Q: What does r2SCAN+rVV10 give for an unsupported 5-cation-layer HfO2 (211) slab cleaved from the antipolar Pbca phase (indexed on a 10.0 × 5.2 × 5.0 Å cell, at -3% biaxial strain, bare) (remark: not checked against measurements)?
A: The longitudinal in-plane stress along the cell's 7.04 Å side in an equally strained bulk crystal (tension taken as positive) is -15.25 GPa, the in-plane stress σ orthogonal to the 7.04 Å cell vector (bulk reference at the same strain, + tensile, − compressive) is -15.60 GPa, the absolute value of the bulk shear stress τxy at the film's strain (x along the 7.04 Å lattice vector, z along the film normal) is 1.35 GPa, the surface stress component parallel to the 7.04 Å lattice vector (positive = tensile) is 5.03 N/m, the surface stress τ transverse to the 7.04 Å unit-cell edge (τ > 0 tensile) is 4.93 N/m and the absolute value of the shear surface stress τxy with x parallel to the 7.04 Å lattice vector is 0.43 N/m.